Simulation summary

Within HSE06, the Al_In–Mo_In pair in bixbyite indium(III) oxide (space group Ia-3) (charge +2, spin 1/2, on the In site with 6 O at a mean 2.18 Å and the In site with 6 O at a mean 2.19 Å, about C1 symmetry, nucleus: In with 6 O at 2.11 to 2.27 Å, 3.34 Å from the atom with the most spin) (remark: the isotropic part lacks core polarization) is found to have a ¹¹⁵In isotropic hyperfine constant of 220 MHz and a b(¹¹⁵In) (A∥ = a + 2b) of 4.51 MHz.
The ligand transfer F* + TiCl4 → Cl* + TiFCl3, which hands Cl to a top Cd atom (originally bonded to 7 F) on (111) facet of CdF2 (surface unit cell of 1.50 nm²) was studied in ωB97M-V//r2SCAN+rVV10 (remark: r2SCAN+rVV10 missed its lab check on barriers; a higher saddle may lie on the way), where its barrier height measured from the adsorbed state equals 0.53 eV, its E_TS relative to the separated reactants equals -1.02 eV and its E_TS − E_products(ads) equals 1.10 eV.